First-principles data

S on O's site near the interface of amorphous HfO2 on monolayer MoS2, 0.9 Å into the amorphous HfO2 from interface 2, at a site bonded to 3 Hf by r²SCAN+rVV10 (remark: one site in one model; shallow levels aren't counted; a nearby site is lower; a lower state of another sort isn't counted; includes a wider rearrangement of the stack; a more oxidized form may be more stable) => stable charge with the Fermi level at the VBM of monolayer MoS2 6 e, stable charge with the Fermi level at the CBM of monolayer MoS2 0.00 e